Simulation summary

With r²SCAN, we obtain for Sc2Ta3Ge4 [P2_1/c] a mean E_vac for a set of vacancies of 2.26 eV.
With r²SCAN, we obtain for NdCo9Si4 [I4/mcm] a G-modulus of 79 GPa and an elastic modulus (E) of 209 GPa.
With r²SCAN, we obtain for Y2ZnTe [Cmcm] (remark: the magnetic order is undecided) a site magnetic moment (max.) of 0.10 μ_B, a saturation magnetization of 0.05 T, a Fermi-level spin polarization magnitude of 15 % and an E(lowest non-FM order) − E(FM) of 2 meV per magnetic atom.
With r²SCAN, we obtain for HgZn4Se4S [Imm2] a shallow-donor binding energy in the hydrogenic effective-mass approximation of 12.9 meV, a donor Bohr radius of 48.9 Å and a total (electronic + ionic) dielectric constant ε0 for screening of a point charge of 11.4.
With r2SCAN+rVV10, we obtain for ordered Hg0.75Cd0.25Te [P-43m] a G-modulus of 13 GPa and an elastic modulus (E) of 36 GPa.
Calculations on Sn3S4 [C2/m] with HSE06+D3 yield a calculated smallest valence-to-conduction band separation at the same k-point of 0.65 eV, a crystal density of 4.98 g/cm^3 and a decomposition energy (negative if stable) of 93 meV per atom.
With r²SCAN, we obtain for Mn2RhSn3 [Cmmm] a formation energy per atom of -0.24 eV/atom.
With r²SCAN, we obtain for feldspar-type SrGa2Si2O8 a crystal density of 3.74 g/cm^3, a decomposition energy (negative if stable) of 19 meV per atom and an E_coh of 5.81 eV/atom.